When trirutile-type magnesium tantalate (under uniaxial strain of -0.8% in the [110] direction) is calculated with MACE-MPA-0+D3(BJ) (machine-learned potential), the energy difference ΔE with respect to the unstrained lattice is 0.821 meV per atom and the longitudinal stress in uniaxial tension (+) or compression (−) is -2.863 GPa.

We ran PET-OMAD-S (machine-learned potential) on Y2C electride in R-3m (+0.8% biaxial strain in the (0001) plane) and found that its energy difference ΔE with respect to the unstrained lattice is 1.384 meV per atom and its mean in-plane stress σ_∥ (positive = tensile) is 1.233 GPa.

When Li3NbO4 in I4/mmm (+1.5% biaxial strain in the (110) plane, other dimensions held) is calculated with vdW-DF2, the energy difference ΔE with respect to the unstrained lattice is 2.542 meV per atom and the mean in-plane stress σ_∥ (positive = tensile) is 3.223 GPa.

We ran MEAM (force field) on fcc platinum (under uniaxial strain of +3% in the [111] direction) and found that its energy difference ΔE with respect to the unstrained lattice is 8.219 meV per atom and its longitudinal stress in uniaxial tension (+) or compression (−) is 5.676 GPa.

When HP3-silicon disulfide (biaxially strained by +0.8% in the (001) plane) is calculated with DFT (PBEsol), the energy difference ΔE with respect to the unstrained lattice is 0.131 meV per atom and the mean in-plane stress σ_∥ (positive = tensile) is 0.180 GPa.

We ran r2SCAN+D4 on K2NiF4-type dicalcium silicate in I4/mmm (under uniaxial strain of +1.6% in the [110] direction) and found that its energy difference ΔE with respect to the unstrained lattice is 2.525 meV per atom and its longitudinal stress in uniaxial tension (+) or compression (−) is 4.740 GPa.

When tetragonal AgBiF₄ in I4₁/amd (biaxially strained by +1.6% in the (001) plane) is calculated with r2SCAN+SOC, the energy difference ΔE with respect to the unstrained lattice is 2.812 meV per atom and the mean in-plane stress σ_∥ (positive = tensile) is 1.842 GPa.

We ran PET-OMAD-S (machine-learned potential) on CsK2ScP2O8 in P-3m1 (-2.4% uniaxial strain along [11-20]) and found that its energy difference ΔE with respect to the unstrained lattice is 3.565 meV per atom and its longitudinal stress in uniaxial tension (+) or compression (−) is -3.109 GPa.